DFT results

LaYCu2O4 (P-3m1), (11-20) surface, 3.7 Å film; PBEsol; E_surf 0.7 J m⁻²
monoclinic Hf3Zr2S6Se4 (Cm, No. 8); r2SCAN+D3(BJ); hole effective mass (harmonic mean over directions) 0.655 m0
InNiGe (F-43m); LDA; density of states N(E) averaged over approximately EF ± 0.2 eV 0.347 states/eV per atom; Fermi-surface average of vF 8.999 10⁵ m/s
trigonal Ni7Au2 (P-31m, No. 162), Fe substitutional on Ni (Fe_Ni) (next to 6 Au and 6 Ni), 1 in every 21 substituted; PBEsol; density of states N(E) averaged over approximately EF ± 0.4 eV 1.397 states/eV per atom; degree of spin polarisation around EF -63.59 %; total magnetization of the cell 14.51 Bohr magnetons; maximum local spin moment 2.942 Bohr magnetons